First-principles data

Q: What does PBEsol ΔSCF on HSE06 geometries give for an added B atom (bonded to 1 O at 1.37 Å and 2 N at 1.46 to 1.51 Å; 4.0 Å into the amorphous Si4O5N2 from the interface) at a Si dangling bond (backed by two N and one O) with B in place of the Si (charge 0; 4.0 Å into the amorphous Si4O5N2 from the interface) in a stack of Si₄O₅N₂-on-silicon system with (001) substrate orientation (remark: atoms' shifts narrowly missed their lab check; one small model of the interface; a final state kept from drawing electrons into an empty level)?
A: The B 1s BE (vs. Si VBM, calibrated to one measured peak) is 192.68 eV.

Q: What does r²SCAN ΔSCF on r²SCAN+rVV10 geometries give for a B atom (in BH2; bonded to 2 H, and to 4 W of the surface) of the adsorbed product of the step BH3 → BH2* + H* on bare W(110) (coverage 0.88 per nm²) (remark: its lab check passed, but had no case like this; the product may have lower forms)?
A: The E_B(B 1s) (E_F = 0, calibrated to one experimental line) is 188.21 eV.

Task: estimate the PBEsol ΔSCF on r²SCAN+rVV10 geometries result for a B atom (bonded to 4 H and B; 1.8 Å above the adsorbate-free surface's top heavy atom) of intact adsorbed B2H6 on fluorinated monoclinic HfO₂(001) surface with 7.6 bridging F atoms per nm² (adsorption density 0.95 nm⁻²) (remark: its lab check passed, but had no case like this; one of several forms of this termination; the surface is metastable, as it has a lower form; at best metastable, as a reacted form is lower).
Answer: B 1s binding energy (referenced to the vacuum level of the adsorbate-free surface, calibrated to one measured line) 196.54 eV

Q: What does PBEsol ΔSCF on r²SCAN+rVV10 geometries give for a B atom (in B2H6; bonded to 3 H, and to O of the surface) of reacted B2H6 (rearranged) on adsorbate-free hexagonal La₂O₃(0001) (adsorption density 0.83 nm⁻²) (remark: its lab check passed, but had no case like this; other products may be lower; a little less sure, as it converged slowly)?
A: The B 1s binding energy (referenced to the vacuum level of the adsorbate-free surface, calibrated to one measured line) is 194.66 eV.